{"formula": "ordered CdS0.8Se0.2", "sg": "Imm2, #44", "case": "(100)-oriented surface, 4.2 Å film", "xc": "PET-MAD-S 1.6 (machine-learned potential)", "E_surf [J m-2]": 0.36}
{"formula": "GeSi3C3Sn", "sg": "R3m", "case": "(11-20) surface, 5.0 Å film", "xc": "DFT-r2SCAN", "remark": "doubtful: it includes the strain energy of another functional's geometry", "E_surf [J m-2]": 1.30}
{"formula": "rutile VO2", "sg": "P42/mnm", "case": "(001) surface, 7.1 Å film", "xc": "SevenNet-l3i5 (machine-learned potential)", "E_surf [J m-2]": 1.30}
{"formula": "AgInTe2", "sg": "I-42d", "case": "(110) surface, 6.8 Å film", "xc": "SevenNet-0 (machine-learned potential)", "E_surf [J m-2]": 0.20}
{"formula": "Mg3Sn", "sg": "Pm-3m, #221", "case": "(111)-oriented surface, 5.1 Å film", "xc": "WC", "remark": "doubtful: it includes the strain energy of another functional's geometry", "E_surf [J m-2]": 0.66}
{"formula": "Au2InSn", "sg": "Pmn21, #31", "case": "(100)-oriented surface, 8.1 Å film", "xc": "DFT-PBEsol", "E_surf [J m-2]": 0.61}
{"formula": "anatase TiO2", "case": "(110)-oriented surface, 12.0 Å film", "expt.": "TiO2 (anatase, I41/amd): mean surface energy = 0.7 J/m²", "xc": "RPBE", "remark": "doubtful: it includes the strain energy of another functional's geometry", "E_surf [J m-2]": 0.85}
{"formula": "B1 LiCl", "case": "(110)-oriented surface, 20.0 Å film", "xc": "SevenNet-0+D3(BJ) (machine-learned potential)", "E_surf [J m-2]": 0.55}
{"formula": "CaAl2Si2", "sg": "P-3m1, #164", "case": "(11-20)-oriented surface, 6.2 Å film", "xc": "DFT-PBE", "E_surf [J m-2]": 0.93}
{"formula": "ordered Cd0.5Zn0.5Se", "sg": "P3m1, #156", "case": "(11-20)-oriented surface, 8.1 Å film", "xc": "DFT-PBE", "remark": "doubtful: it includes the strain energy of another functional's geometry", "E_surf [J m-2]": 0.23}
{"formula": "ordered W0.5Mo0.5", "sg": "Imma, #74", "case": "(001)-oriented surface, 8.9 Å film", "xc": "DFT-PBE", "E_surf [J m-2]": 3.08}
{"formula": "AgGaTe2", "sg": "I-42d", "case": "(110) surface, 6.7 Å film", "xc": "PET-OMat-S (machine-learned potential)", "E_surf [J m-2]": 0.21}
{"formula": "AuIn", "sg": "P4/mmm, #123", "case": "(110)-oriented surface, 10.7 Å film", "xc": "revPBE", "remark": "doubtful: it includes the strain energy of another functional's geometry", "E_surf [J m-2]": 0.20}
{"formula": "ScCu2N2Cl", "sg": "P-6m2", "case": "(11-20) surface, 4.8 Å film", "xc": "DFT-PBEsol", "E_surf [J m-2]": 0.74}
{"formula": "LaBC", "sg": "I4mm, #107", "case": "(100)-oriented surface, 6.0 Å film", "xc": "DFT-r2SCAN", "E_surf [J m-2]": 1.30}
{"formula": "LiBeAs", "sg": "P4/nmm, #129", "case": "(100)-oriented surface, 7.5 Å film", "xc": "DFT-PBE", "E_surf [J m-2]": 0.58}
{"formula": "InBi", "sg": "P63/mmc", "case": "(11-20) surface, 6.5 Å film", "xc": "DFT (LDA)", "remark": "doubtful: it includes the strain energy of another functional's geometry", "E_surf [J m-2]": 0.54}
{"formula": "MoGeSi", "sg": "I4mm, #107", "case": "(110)-oriented surface, 9.2 Å film", "xc": "DFT-PBEsol", "E_surf [J m-2]": 2.18}
{"formula": "wurtzite HgSe", "sg": "P63mc, #186", "case": "(11-20)-oriented surface, 10.9 Å film", "xc": "Stillinger-Weber (force field)", "E_surf [J m-2]": 0.53}
{"formula": "monoclinic CoGe", "sg": "C2/m, #12", "case": "(100)-oriented surface, 17.1 Å film", "xc": "DFT-PBEsol", "E_surf [J m-2]": 2.02}
{"formula": "FeCoMn2", "sg": "F-43m", "case": "(110) surface, 4.0 Å film", "xc": "LDA (VWN)", "remark": "doubtful: it includes the strain energy of another functional's geometry", "E_surf [J m-2]": 3.17}
{"formula": "YNbN2S", "sg": "P-6m2, #187", "case": "(11-20)-oriented surface, 7.3 Å film", "xc": "PET-OMat-S (machine-learned potential)", "E_surf [J m-2]": 0.72}
{"formula": "MgSiO3 ilmenite", "case": "(10-11)-oriented surface, 7.8 Å film", "xc": "DFT (LDA)", "E_surf [J m-2]": 2.04}
{"formula": "SrLaCuO4", "sg": "I4mm, #107", "case": "(100)-oriented surface, 3.8 Å film", "xc": "SevenNet-l3i5 (machine-learned potential)", "E_surf [J m-2]": 0.77}
{"formula": "zincblende FeN", "sg": "F-43m, #216", "case": "(110)-oriented surface, 10.3 Å film", "xc": "SevenNet-0 (machine-learned potential)", "E_surf [J m-2]": 1.08}
{"formula": "ordered AlAs0.5Sb0.5", "sg": "P-4m2, #115", "case": "(100)-oriented surface, 6.4 Å film", "xc": "DFT-PBE", "E_surf [J m-2]": 0.63}
{"formula": "L11 PtCu", "case": "(11-20)-oriented surface, 8.2 Å film", "xc": "EAM (force field)", "E_surf [J m-2]": 2.61}
{"formula": "LiSbSe2", "sg": "P21/m, #11", "case": "(010)-oriented surface, 17.2 Å film", "xc": "PET-OMat-S+D3(BJ) (machine-learned potential)", "remark": "doubtful", "E_surf [J m-2]": 0.39}
{"formula": "RuZnB4", "sg": "Pmm2, #25", "case": "(110)-oriented surface, 7.3 Å film", "xc": "PET-OMat-S (machine-learned potential)", "E_surf [J m-2]": 0.62}
{"formula": "HfPtSi", "sg": "Pnma, #62", "case": "(001)-oriented surface, 11.3 Å film", "xc": "DFT-PBE", "E_surf [J m-2]": 2.32}
{"formula": "PtNiGeSi", "sg": "Pmc21", "case": "(010) surface, 6.0 Å film", "xc": "DFT-PBE", "E_surf [J m-2]": 1.61}
{"formula": "Ta2CrSi6", "sg": "C222, #21", "case": "(001)-oriented surface, 12.9 Å film", "xc": "DFT-PBE", "remark": "doubtful: it includes the strain energy of another functional's geometry", "E_surf [J m-2]": 2.22}